{"compound": "platinum cobalt nickel silicide PtCoNi₂Si₈", "space_group": "R3̄m", "system": "at p = 6 GPa", "method": "r2SCAN", "mean density of states in a window of roughly ±0.4 eV centred on E_F [states/eV per atom]": 0.174}
{"compound": "intermetallic Rh₄CuZnGa₂", "space_group": "P4/mmm", "system": "100% unlike-species pairs, P4/mmm ordering", "method": "vdW-DF-cx", "mean density of states in a window of roughly ±0.4 eV centred on E_F [states/eV per atom]": 0.664}